crystal	space group	system	theory	remark	calculated band gap [eV]
CF2Sc2	P-3m1, #164	freestanding sheet, 1 monolayer	HSE06+D3	-	1.93
MnPd4	I4/m, #87	(001)-oriented surface, t_film = 7.8 Å	LDA	not the ground state	0.00
Cd5S4Se	R-3m	-	HSE06	-	0.71
Pb2CdSeTe2	P3m1	(11-20) surface, 4.4 Å film	HSE06	-	1.77
MgPb2S2Se2Sn	P2_1/m, #11	-	HSE06	-	0.77
BiGaPt2Zr2	I-42d, #122	(110)-oriented surface, t_film = 4.5 Å	r2SCAN	-	0.00
BaSrZnAl	R3m	-	HSE06	-	0.00
SSe2SiSn2Te	Cm, #8	-	HLE17	-	1.63
Y3Sb2Te	P-3m1	-	r2SCAN-L	-	0.00
AuLa3Rh	Cmcm, #63	-	BEEF-vdW	-	0.00
ordered Cd0.25Hg0.75Te	R3m, #160	(11-20)-oriented surface, t_film = 4.6 Å	PBEsol	-	1.45
AgSSb	Pnma, #62	(100)-oriented surface, t_film = 6.2 Å	HSE12s+SOC	-	0.91
Al3Co2	R-3m, #166	(10-11)-oriented surface, t_film = 9.4 Å	r2SCAN+rVV10	-	0.00
MgLa2P2	P4/mbm	-	r2SCAN	-	0.00
Ti5Ru3	P4/mmm	(110) surface, 8.6 Å film	HSE06	-	0.00
InScZr	-	(100)-oriented film, approximately 8 Å thick, with Ga on the outermost In sites	HSE06	-	0.00